Formula	Space group	Case	Method	Result
HRhS₂	Pmn2₁	-	HSE06+D3	distance from rhodium to the furthest atom in its first coordination sphere 2.368 Å
Cu₅Rh	Cmmm	-	DFT (r2SCAN)	distance from rhodium to the furthest atom in its first coordination sphere 2.589 Å
RuRhPtAl3	Amm2	-3% biaxial strain in the (001) plane	DFT (r2SCAN)	distance from rhodium to the furthest atom in its first coordination sphere 3.012 Å; out-of-plane strain ε_⊥ for the (001) orientation 2.457 %
ZrRhNiCu	Pmmm	+4.5% uniaxial strain along [001]	DFT (r2SCAN)	distance from rhodium to the furthest atom in its first coordination sphere 2.839 Å; average lateral strain -1.228 %
TiRh2	Cmmm	+1% biaxial strain in the (001) plane	DFT (r2SCAN)	distance from rhodium to the furthest atom in its first coordination sphere 2.846 Å; out-of-plane strain ε_⊥ for the (001) orientation -1.045 %
O₄RhScZn	Imma	-	DFT (r2SCAN)	distance from rhodium to the furthest atom in its first coordination sphere 2.070 Å
Mg3RhGa2	Immm	+1% uniaxial strain along [100]	DFT (r2SCAN)	distance from rhodium to the furthest atom in its first coordination sphere 2.733 Å
PbRh₁₀Sn	C2/m	uniaxial strain ε = -1% along [100]	DFT (r2SCAN)	distance from rhodium to the furthest atom in its first coordination sphere 2.845 Å; average lateral strain 0.369 %
TaCoRh	C2/m	-1.5% biaxial strain in the (001) plane	DFT (r2SCAN)	distance from rhodium to the furthest atom in its first coordination sphere 2.756 Å; out-of-plane strain ε_⊥ for the (001) orientation 1.366 %
AsBa₄BrClRh	P2/m	uniaxial strain ε = +2% along [010]	DFT (r2SCAN)	distance from rhodium to the furthest atom in its first coordination sphere 3.146 Å; average lateral strain -0.604 %
NbRh	P2/m	at 12 GPa	DFT (r2SCAN)	distance from rhodium to the furthest atom in its first coordination sphere 2.857 Å; relative volume variation -4.625 %
Al₄NiRhRu₂	Pmm2	-	DFT (r2SCAN)	distance from rhodium to the furthest atom in its first coordination sphere 3.009 Å
InMg₂Rh₃	Cmmm	uniaxial strain ε = -0.75% along [100]	DFT (r2SCAN)	distance from rhodium to the furthest atom in its first coordination sphere 2.730 Å; average lateral strain 0.213 %
B19 MoRh	-	uniaxial strain ε = -1.2% along [010]	DFT-PBEsol	distance from rhodium to the furthest atom in its first coordination sphere 2.754 Å; average lateral strain 0.260 %